[PBEsol ΔSCF on r2SCAN+rVV10 geometries] (0001) face of ruthenium with 25% of its hcp hollows filled by oxygen in a 2×2 superstructure, C atom (bonded to 3 H and C; 1.6 Å above the adsorbate-free surface's top heavy atom) of intact adsorbed C2H6, adsorbed at an areal density of 0.99/nm²: core-level C 1s binding energy (from the Fermi level, calibrated to one measured line) = 284.02 eV
[r2SCAN] TaN (P-6m2), WC-type structure, in uniaxial strain normal to (11-20), lateral lattice held: volume change (at 1.2% tensile strain) = 1.2 %, volume change (at 3% tensile strain) = 3.0 %, volume change (at 6% tensile strain) = 6.0 %, volume change (at 9% tensile strain) = 9.0 %, volume change (at 12% tensile strain) = 12.0 %, volume change (at 15% tensile strain) = 15.0 %
[ωB97M-V/SMD//B3LYP-D4 with no outer waters] aqueous conversion of [In(C3H3O4)(H2O)5]²⁺ (octahedral, singlet, ligand bound by 1 carboxyl O, protonated at carboxyl O) to [In(C3H3O4)(H2O)5]²⁺ (pentagonal bipyramidal, singlet, ligand bound by 2 carboxyl O, protonated at carboxyl O), ligand, in any protonation state: malonate (remark: not checked against measurements): standard Gibbs energy change at 25 °C = 6.3 kJ/mol
[r2SCAN] Si (Fd-3m), Au on Si's site at the 30° Shockley partial, Burgers vector 1/6⟨112⟩, line along ⟨110⟩, glide plane (111), core structure: glide set, with its core atoms paired along the line, one defect per 15.4 Å of line (remark: this method missed its lab check; may be wrong, to judge by measurements): binding energy to the dislocation (positive if they attract, Fermi level at mid-gap, charge -1 at the core and 0 in the bulk) = 1.40 eV
[PBE0-D3(BJ)//ωB97X-D3(BJ)] vapor-phase conversion of RhCl3 into RhH(SiH3)Cl3 via SiH4 oxidative addition (remark: the same calculation in ωB97M-V missed its lab check on activation energies; a ground state's spin is unsure): transition-state enthalpy at 298 K (relative to the separated reactants, singlet path, step 1 of 2) = -54.4 kJ/mol
[harmonic transition-state theory on optB88-vdW//rev-vdW-DF2] reaction MoCp(CO)2(NO)* + O* → Mo(CO)2(NO)* + cyclo[CH(O)CHCHCHCH]* on Mo(111) (remark: the same calculation in rev-vdW-DF2 missed its lab check on barriers; only an estimate, as no saddle converged): log10 of the forward rate constant in s⁻¹ (200 °C, per site at unit coverages) = -12.1, log10 of the forward rate constant in s⁻¹ (300 °C, per site at unit coverages) = -7.9, log10 of the forward rate constant in s⁻¹ (400 °C, per site at unit coverages) = -5.0, log10 of the backward rate constant in s⁻¹ (300 °C, per site at unit coverages) = 3.0
[optB88-vdW//rev-vdW-DF2] AlCl2* → AlCl* + Cl* on Rh(111) (remark: this method puts whole depositions too far uphill): reaction energy (each species adsorbed separately) = -0.14 eV
[r2SCAN] amorphous InGaZnO_x (In/Ga/Zn molar ratio 5/1/6), O atom (bonded to 2 In and 1 Zn; to 2 In and 2 Zn without the defect; 2.84 Å from the defect) at interstitial H (charge -1; as H on metal; nearest metals Zn at 1.7 Å, Zn at 1.8 Å, Zn at 2.7 Å, Zn at 3.1 Å and Zn at 3.2 Å) (remark: such values missed their lab check; a learned potential made the glass; usually not the lowest form at this charge; the sign means little, as η is near 1): quadrupole coupling C_Q of ¹⁷O = 3.69 MHz, field-gradient asymmetry η = 0.96
[RPBE//rev-vdW-DF2] B6C (Cmcm) (remark: not checked against measurements): harmonic enthalpy of formation at 298 K = -0.037 eV/atom
[LDA on r2SCAN geometries] aluminum arsenide (F-43m), inclusion of four hexagonally stacked layers on (111), both interfaces combined: step in an electron's potential energy across the fault (going towards the cation face) = 0.092 eV
[r2SCAN+rVV10] 2H-tungsten disulfide, tungsten-site barium (Ba_{W}) (remark: this charge state isn't settled): Bader charge of the Ba atom (defect charge 0) = 1.18 e, Bader charge of the Ba atom (defect charge -2) = 1.10 e, Bader charge of the Ba atom (defect charge -3) = 1.07 e
[scalar-relativistic Hartree-Fock] free pair of neutral boron and bromine atoms, head-on impact, CM-frame energies, lowest electronic state obtained (remark: not checked against measurements): distance of closest approach (at 1 eV) = 1.437 Å, distance of closest approach (at 3 eV) = 1.372 Å, distance of closest approach (at 10 eV) = 1.233 Å, distance of closest approach (at 30 eV) = 1.045 Å, distance of closest approach (at 100 eV) = 0.787 Å, distance of closest approach (at 300 eV) = 0.553 Å
[r2SCAN+rVV10] wurtzite GaN co-doped with Ca (25% of cation sites) and Ta (12.5% of cation sites), zero stress, single Ga30Ca12Ta6N48 SQS, lowest-energy unconstrained switching path found, 48 f.u. reversed: volume per cation site (at the transition state) = 26.62 Å³, c/a ratio (at the transition state) = 1.622, calculated band gap (at the transition state) = 1.46 eV
[ωB97X-D3(BJ)] gaseous BHBr⁻, singlet, anion of: bromohydridoboron: B-H distance = 1.238 Å, B-Br distance = 2.126 Å, Br-B-H angle = 96 degrees
[RPBE//rev-vdW-DF2] reaction Ti(CH3CH(CH3)O)(CH3C(CH3)O)* → Ti(CH3CH(CH3)O)* + CH3C(CH3)O* on Al-terminated γ-TiAl(110) (remark: this method puts whole depositions too far uphill; may include the slab's own magnetism): reaction energy (each species adsorbed separately) = 0.86 eV
[r2SCAN with semicore states] non-crystalline In-Zn oxide of metal composition In:Zn = 1:3, Zn atom (bonded to 4 O at 1.96 to 2.17 Å), quenched structure 4, no defects (remark: such values missed their lab check; a learned potential made the glass): quadrupole coupling C_Q of ⁶⁷Zn = 25.1 MHz
[HSE06+D3(BJ)//r2SCAN+rVV10] Pd6 cluster adsorbed on clean alpha-Al2O3(0001), unreacted on the surface (remark: the same calculation in r2SCAN+rVV10 missed its lab check; the flat form isn't level): energy of the heaped or upright form less the flat-lying form = 0.04 eV
[HSE06 on r2SCAN geometries] an extra Ca atom in amorphous sp²-bonded BN, charge +2, Fermi level at mid-gap, mean over cells' lowest sites (remark: not checked against measurements; the glass is a bond-switching model; the glass settled further in some cells; this method may prefer other sites): solution energy (against a free Ca atom) = -3.71 eV
[rev-vdW-DF2] Co(CH3)Cl/CoAl(110) with mixed Al/Co termination (remark: this method missed its lab check): formation energy (against Co(s), CH4(g), HCl(g) and H2(g)) = 0.11 eV
[LAK] Si_Al substitution in the Mo(110)/amorphous Al2O3/Mo(110) sandwich containing 6.2 extra O per nm², interface 1, 2.9 Å from the electrode's outermost plane, site with 5 O neighbours, 8.9×10¹³ per cm² (remark: one site in one model; includes another atom's leaving its site; includes a wider rearrangement of the stack; not checked against measurements): formation energy at the electrode's Fermi level (against Si and fcc Al) = 0.53 eV
[rev-vdW-DF2] Pt_W in W(100) (site depth 4.6 Å) (remark: this method missed its lab check on pure metals): substitution energy (Pt taken from solid Pt, W returned to solid W) = 0.74 eV
[PBEsol on r2SCAN geometries] added Li atom in a-TiO2, in charge state +1, mean value across supercells (remark: not checked against measurements; a learned potential made the glass): barrier to migrate 10 Å from its lowest site = 1.22 eV
[HSE06 on r2SCAN geometries] amorphous In-Ga-Zn oxide (In:Ga:Zn = 1:4:1), O atom (bonded to 1 In, 1 Ga and 1 Zn at 1.84 to 2.07 Å) (the higher in coupling of 2 such), defect-free, quenched sample 1 (remark: such values missed their lab check; a learned potential made the glass; the sign means little, as η is near 1): quadrupole coupling C_Q of ¹⁷O = 4.97 MHz
[harmonic transition-state theory on rev-vdW-DF2] CH3NH2* → CH3NH* + H* on Al/Rh-terminated RhAl(110) (remark: this method missed its lab check on barriers): log10 of the forward rate constant in s⁻¹ (200 °C) = 3.5, log10 of the forward rate constant in s⁻¹ (300 °C) = 5.2, log10 of the forward rate constant in s⁻¹ (400 °C) = 6.3, log10 of the backward rate constant in s⁻¹ (300 °C, per site at unit coverages) = 3.8, log10 of the reaction probability per collision from the gas (300 °C) = -2.6
[transition-state theory on rev-vdW-DF2//r2SCAN+rVV10] a-HfO2 with a surface OH coverage of 6.7 per nm², reaction Ru(tmm)(CO)3 → Ru(tmm)(CO)2* + CO (Ru(tmm)(CO)3 = tricarbonyl(trimethylenemethane)ruthenium) at a full inhibitor layer of trimethoxy(propyl)silane (bound by Si(nPr)(OMe)3 + H* → SiC5H13O2* + CH4O; 2.5 per nm²), A = 1.19 nm², P = 10 Pa (remark: not checked against measurements; from a constrained structure, not a true saddle; one patch of a glass that a learned potential made; the final products' energy is unknown; with estimated vibrations): log10 of the net rate per site in s⁻¹, ignoring competing reactions (150 °C) = -58.1, log10 of the net rate per site in s⁻¹, ignoring competing reactions (250 °C) = -47.1, log10 of the net rate per site in s⁻¹, ignoring competing reactions (350 °C) = -39.6
[scalar-relativistic LDA] free pair of neutral zinc and cesium atoms, lowest-energy state found, classical scattering from the repulsive branch, as a function of c.m. collision energy (remark: not checked against measurements): momentum-transfer cross section (at 100 eV) = 4.63 Å², momentum-transfer cross section (at 300 eV) = 2.89 Å², momentum-transfer cross section (at 1000 eV) = 1.63 Å², momentum-transfer cross section (at 3000 eV) = 0.857 Å²
[r2SCAN-D4//ωB97X-D3(BJ)] polar dissociation of an isolated GaF(OH) molecule to Ga(OH)⁺ and F⁻ by electron impact (remark: not checked against measurements): thermochemical threshold energy at 0 K = 9.61 eV
[ωB97M-V/SMD//B3LYP-D4 with no outer waters] [Hf(H2PO2)(OH)3(H2O)2] (solvent: water), distorted octahedral, singlet, ligand bound by 1 O; ligand, in any protonation state: hypophosphite: HOMO energy = -10.625 eV, LUMO energy (may be a diffuse state) = 0.668 eV, continuum solvation energy = -170.5 kJ/mol, dipole moment = 10.33 D
[HSE06] low-density amorphous InGaZnO4 (mass density 5.53 g/cm³) containing an O_i defect, site hosting a peroxo group at defect charge 0, one O bound to two In (2.29, 2.29 Å) and the other to three In (2.12, 2.22, 2.31 Å) (remark: a learned potential made the glass; not checked against measurements, and a related check on crystals missed; one site in one model): transition level above valence band (0/-2) = 1.15 eV
[PBEsol + Landauer transport] the bcc Mo(110) / 4 atomic planes of rock-salt ZrN(001) / bcc Mo(110) junction, listed from the bottom up, matched at 6:4:6 surface cells, strained by up to 2%, each crystal's close-packed rows turned from the last one's by 11° then 11° (remark: the same calculation in r2SCAN missed its lab check on sharp joins of pure metals; an idealized interface): specific resistance = 2.07 fΩ m², mean electron reflection probability = 71.5 %, Landauer conductance per area = 0.3459 ×10¹⁵ S/m²
[B2GP-PLYP-D3(BJ)//ωB97X-D3(BJ)] gaseous Ru(NMe2), name: (dimethylamido)ruthenium (remark: not checked against measurements): vertical electron affinity = 0.54 eV, adiabatic electron affinity = 0.58 eV, anion vertical detachment energy = 0.59 eV
[rev-vdW-DF2//r2SCAN+rVV10] F-terminated Si0.5Ge0.5(100)-(2×1) surface with one F per dimer atom, etch step (*Ge)(*GeF)(*Si)SiF → the surface without it + SiF2(g) (SiF2 leaving, with its neighbour's F), four-coordinate silicon site, initial bond distances 1.59 Å to fluorine, 2.36 Å to silicon, 2.39 and 2.47 Å to germanium, 1.22 nm² cell (remark: r2SCAN+rVV10 missed its lab check on desorption; for the first to leave a perfect terrace; one random arrangement of the alloy; other bonds change too): reaction energy (to the separated products) = 2.23 eV